According to HSE06@PBE, GaAl₂As₃ [No. 119] (+2% biaxial strain in the (001) plane) has a computed electronic band gap of 1.48 eV.
At the DFT (PBE) level, BaSc₂TiO₆ [No. 155] (remark: doubtful) shows a hole effective mass m_h* harmonically averaged over directions of 1.669 m_e.